[HSE06 hybrid DFT] RbK2ReO4 [I-4], +1.6% biaxial strain in the (001) plane: computed smallest direct gap = 3.475 eV, energy relative to the unstrained cell = 1.949 meV/atom, mean in-plane stress, positive in tension = 0.949 GPa
[DFT (PBEsol)] Mg3TaN3 [Cmcm], +1% biaxial strain in the (100) plane: lowest optical phonon at the zone centre (negative if imaginary) = 29.34 cm⁻¹
[DFT (PBEsol)] t-ZrO₂, +1% biaxial strain in the (100) plane: energy relative to the unstrained cell = 1.748 meV/atom, mean in-plane stress, positive in tension = 2.788 GPa
[HSE06 hybrid DFT] tetragonal Sc₂SbTe [P4/mmm]: formation energy = -1.23 eV/atom
[PET-MAD-S 1.6 (machine-learned potential)] cubic RuAg [Pm3̄m] (remark: without LO-TO splitting): highest zone-center phonon = 219 cm-1
[OFR2] tetragonal Na₂RaSiS₄ [I4̄2m]: volume = 24.6 Å³/atom
[SevenNet-l3i5+D3(BJ) (machine-learned potential)] rhombohedral SrCaBi₂O₆ [R3]: bulk modulus = 86 GPa
[DFT (PBEsol)] tetragonal Ca₁₀CuAg [I4/mmm]: volume = 34.1 Å³/atom
[PET-OMat-S (machine-learned potential)] trigonal MgHg₂ZnTe₄ [P3m1]: volume = 34.5 Å³/atom
[DFT-LDA] triclinic AsSe₂S₃F [P1]: formation energy = -0.40 eV/atom
[DFT (PBEsol)] FeGa [Pm-3m]: density of states within about 0.2 eV of the Fermi level = 1.158 states/eV per atom, mean Fermi velocity = 2.803 10⁵ m/s, spin polarisation near the Fermi level = -72.93 %, shear modulus (Hill average) = 91.30 GPa, Young's modulus (Hill average) = 237.8 GPa, elastic constant C11 = 266.6 GPa
[rVV10] tetragonal Ti₂GeAsTe₂ [P4̄m2]: lowest optical phonon at the zone centre (negative if imaginary) = 63.10 cm⁻¹
[PET-OMat-S (machine-learned potential)] Y4Bi3Sb [Cmmm]: lowest optical phonon at the zone centre (negative if imaginary) = 49.47 cm⁻¹
[r2SCAN0] trigonal CsGeSbCl₆ [P312]: computed smallest direct gap = 4.872 eV
[HSE06 hybrid DFT] Cd2HgZnTe4 [Cm]: computed band gap = 1.13 eV
[DFT (PBEsol)] orthorhombic Pt₃Au₆ZnHg₂ [Cmm2]: bulk modulus = 164 GPa